Within HSE06, V_O+NH near the interface of amorphous SiO2 on amorphous InGaZnO4 (1.6 Å from interface 1 on the amorphous SiO2 side) (remark: one site in one model; one charge is only metastable; the passivant doesn't stay bonded at the defect; this method missed its lab check) is found to have a thermodynamic transition level ε(+1/0) relative to the valence band maximum of amorphous InGaZnO4 of -0.26 eV.